Simulation summary

Task: estimate the r2SCAN+D3(BJ) result for an isolated sheet of HfSnSe4 in #10 (1-layer slab).
Answer: density of states within about 0.2 eV of the Fermi level 0.147 states/eV per atom

Task: estimate the DFT-PBE result for a (010)-oriented InSn surface in #12 (5.1 Å thick layer) (remark: doubtful).
Answer: density of states within about 0.2 eV of the Fermi level 0.449 states/eV per atom

Q: What does DFT-PBE give for Si2CGe in #156?
A: The density of states within about 0.2 eV of the Fermi level is 0.244 states/eV per atom.

Task: estimate the rev-vdW-DF2 result for a (11-20)-oriented TaMoN2 surface in #194 (5.8 Å thick layer).
Answer: density of states within about 0.2 eV of the Fermi level 0.416 states/eV per atom

Task: estimate the DFT (LDA) result for a (11-20)-oriented Ni4InSb surface in #187 (4.2 Å thick layer).
Answer: density of states within about 0.2 eV of the Fermi level 1.067 states/eV per atom

Q: What does PBE+D3(BJ) give for NbSnPtS6 in #8?
A: The density of states within about 0.2 eV of the Fermi level is 0.401 states/eV per atom.

Q: What does optB86b-vdW give for a (101)-oriented ZrGeSb surface in #129 (13.8 Å thick layer)?
A: The density of states within about 0.2 eV of the Fermi level is 0.359 states/eV per atom.

Task: estimate the DFT-PBE result for a thin film exposing the (11-20) face of Ag (t ≈ 7 Å, outermost Ag atoms replaced with In) (remark: doubtful: the k-mesh, or the interpolation on it, may be too coarse).
Answer: density of states within about 0.2 eV of the Fermi level 0.358 states/eV per atom

Q: What does r2SCAN+D3(BJ)-ATM give for a (110)-oriented TiZrC2 surface in #123 (20.5 Å thick layer)?
A: The density of states within about 0.2 eV of the Fermi level is 0.124 states/eV per atom.

Q: What does RPBE+D3 give for SrSnP in #129?
A: The density of states within about 0.2 eV of the Fermi level is 0.263 states/eV per atom.

Task: estimate the DFT-PBE result for a (010)-oriented PdAuSn8 surface in #21 (5.8 Å thick layer) (remark: doubtful).
Answer: density of states within about 0.2 eV of the Fermi level 0.196 states/eV per atom

Task: estimate the DFT-r2SCAN result for the (101) surface of VSb2 in I4/mcm (10.5 Å film).
Answer: density of states within about 0.2 eV of the Fermi level 0.671 states/eV per atom

Q: What does DFT-PBE give for a (100)-oriented TaW surface in #65 (6.4 Å thick layer)?
A: The density of states within about 0.2 eV of the Fermi level is 1.532 states/eV per atom.

Task: estimate the AM05 result for HfZrN in #65.
Answer: density of states within about 0.2 eV of the Fermi level 0.463 states/eV per atom

Task: estimate the AM05 result for a (100)-oriented Sn surface in #74 (5.8 Å thick layer) (remark: doubtful: the k-mesh, or the interpolation on it, may be too coarse).
Answer: density of states within about 0.2 eV of the Fermi level 0.699 states/eV per atom

Task: estimate the DFT-PBEsol result for a (110)-oriented TiCrN2 surface in #123 (6.2 Å thick layer).
Answer: density of states within about 0.2 eV of the Fermi level 0.508 states/eV per atom, spin polarisation near the Fermi level 42.60 % and largest spin moment on one atom 2.350 μB